DFT results

EAM (force field) gives Cu2Al3 (#164) (+2.4% shear strain between [11-20] and [0001]) (remark: without LO-TO splitting) a top optical phonon of 407 cm-1. HSE06 hybrid DFT predicts that Cs3RbNa2As2 (P3m1) (remark: without LO-TO splitting) has a top optical phonon of 150 cm-1. DFT (PBEsol) predicts that ordered RuCuZn1.5Cd0.5 (#69) (+2% biaxial strain in the (001) plane, other dimensions held) (remark: without LO-TO splitting) has a top optical phonon of 268 cm-1. PBEsol0 predicts that CsTl2I3 (#164) (remark: without LO-TO splitting) has a top optical phonon of 83 cm-1.